Computed values

At the r²SCAN level, C at an interstitial site near the interface between (11-20)-oriented 4H-SiC and its SiO2 overlayer (in a-SiO2, 4.6 Å from interface 2, bonded to 1 O + 1 Si for q = +2 and 1 O + 2 Si for q = -2) (remark: one site in one model; shallow levels aren't counted; includes a wider rearrangement of the stack; its rebonding leaves an atom further out short of a bond) shows a stable charge state q at EF = EV (4H-SiC) of 2 e and a q(EF = EC), 4H-SiC of -1 e.